DFT results

| formula | symmetry | system | method | remark | result |
|---|---|---|---|---|---|
| α-PtTi(110) surface | - | 8.2 Å thick film | DFT-HSE06 | - | WF 4.32 eV |
| Mg2NiAl3 | P63/mmc | neutral Mg vacancy, 36-atom cell, from the pure elements | r2SCAN+rVV10 | doubtful: it includes the strain energy of another functional's geometry | formation energy 1.48 eV |
| NiMoB₂(010) surface | #11 | 6.0 Å thick film | DFT (LDA) | doubtful: it includes the strain energy of another functional's geometry | surface energy γ 3.74 J/m^2 |
| AlMg₂Ca₃(110) surface | #123 | 8.1 Å thick film | DFT-r2SCAN | - | surface energy γ 0.70 J/m^2 |
| GaAl2As3 | Pmn21 | (100) surface, 8.0 Å film | HISS | doubtful: it includes the strain energy of another functional's geometry | surface energy γ 0.84 J/m^2 |
| LaVNiP2 | I-4m2 | (100) surface, 3.8 Å film | r2SCAN+rVV10 | - | largest atomic spin magnetic moment 1.918 μ_B |
| Sn₃NiPt₂La₃ | #189 | - | BEEF-vdW | - | density of states within about 0.2 eV of the Fermi energy 0.388 states/eV per atom |
| Al₂InP₂As(100) surface | #119 | 4.0 Å thick film | DFT-r2SCAN | - | calculated direct band gap 2.470 eV |